First-principles data

| compound | space group | system | method | remark | result |
|---|---|---|---|---|---|
| Gd2S3-type yttrium sesquioxide | - | negative charge carriers (e⁻) | HSE06 + SOC | - | thermopower S with 1e+18 carriers/cm³ at 900 K -582 μV/K; thermopower S with 1e+19 carriers/cm³ at 900 K -385 μV/K; thermopower S with 1e+20 carriers/cm³ at 900 K -196 μV/K; thermopower S with 1e+21 carriers/cm³ at 900 K -57 μV/K |
| trisodium trithioarsenite | P2₁3 | - | r2SCAN | signs depend on the cell's orientation | e14 0.09 C m⁻² |
| MgHg₂Cd₂Se₅ | I4̄m2 | negative charge carriers (e⁻) | r2SCAN + SOC | The undoped crystal's own electrons and holes change the coefficient by 10 μV/K or more up to 10¹⁸ per cm³ at 900 K, and the second set's often at heavier doping and lower temperature too. Those values hang on the gap, and on giving electrons and holes the same relaxation time. r2SCAN usually makes a gap too narrow. HSE06 gives these bands a gap of 0.86 eV | thermopower S with 1e+18 carriers/cm³ at 900 K -232 μV/K; thermopower S with 1e+19 carriers/cm³ at 900 K -158 μV/K; thermopower S with 1e+20 carriers/cm³ at 900 K -56 μV/K |
| YGaO₃ | C2/c | - | r2SCAN | - | Y-projected mean phonon frequency 185 cm^-1; Ga-projected mean phonon frequency 250 cm^-1; O-projected mean phonon frequency 438 cm^-1 |
| LaY₂TaO₇ | Cmcm | holes | HSE06 + SOC | - | peak thermoelectric power factor per relaxation time at room temperature 6.5 ×10¹⁰ W/(m K² s); peak thermoelectric power factor per relaxation time at 600 K 17 ×10¹⁰ W/(m K² s); peak thermoelectric power factor per relaxation time at 900 K 23 ×10¹⁰ W/(m K² s) |
| K2PbP4O12 | I-4 | at 300 K | r2SCAN | - | lattice thermal conductivity along the a axis 0.71 W m-1 K-1; lattice thermal conductivity κ_l in the b direction 0.71 W m-1 K-1; lattice thermal conductivity along [001] 0.62 W m-1 K-1 |
| YCuO₃ | Pbcm | negative charge carriers (e⁻) | r2SCAN + SOC | The undoped crystal's own electrons and holes change the coefficient by 10 μV/K or more up to 10¹⁸ per cm³ at 900 K, and the second set's often at heavier doping and lower temperature too. Those values hang on the gap, and on giving electrons and holes the same relaxation time. r2SCAN usually makes a gap too narrow. HSE06 gives these bands a gap of 2.53 eV | thermopower S with 1e+18 carriers/cm³ at 900 K -687 μV/K; thermopower S with 1e+19 carriers/cm³ at 900 K -671 μV/K; thermopower S with 1e+20 carriers/cm³ at 900 K -475 μV/K; thermopower S with 1e+21 carriers/cm³ at 900 K -277 μV/K |
| scheelite strontium tungsten oxide | I4₁/a | - | r2SCAN | - | specific heat (300 K) 0.345 J/g·K |
| Al2GeSe | I-42d | at 600 K | r2SCAN | - | third-order force as a percentage of the second-order force for classical thermal displacements 25; 100 × τ_4ph⁻¹/τ_total⁻¹ for heat-carrying modes 18; coherences' conductivity κ_C as a percentage of total lattice thermal conductivity 3 |
| MgAl(HPO₄)(PO₄)·2H₂O | P2₁ | - | r2SCAN | - | gravimetric heat capacity at constant volume (298 K) 0.946 J/g·K |
| Ag₂HgSiSeS₃ | Cm | - | r2SCAN + SOC | The undoped crystal's own electrons and holes change the coefficient by 10 μV/K or more up to 10¹⁸ per cm³ at 600 K and up to 10¹⁹ at 900 K, and the second set's often at heavier doping and lower temperature too. Those values, of which some even have their sign reversed, hang on the gap, and on giving electrons and holes the same relaxation time. r2SCAN usually makes a gap too narrow. HSE06 gives these bands a gap of 1.33 eV | undoped Seebeck coefficient along the best-conducting direction at 600 K -237 μV/K; undoped Seebeck coefficient along the best-conducting direction at 900 K -321 μV/K; thermopower S at 600 K (undoped, direction of second-highest electrical conductivity) -437 μV/K; thermopower S at 900 K (undoped, direction of second-highest electrical conductivity) -174 μV/K; S (undoped, third-best conducting axis, 600 K) -553 μV/K; S (undoped, third-best conducting axis, 900 K) -362 μV/K |
| Sr3Y2UP6 | C2/m | - | r2SCAN+rVV10 | - | gravimetric heat capacity at constant volume (298 K) 0.321 J/g·K |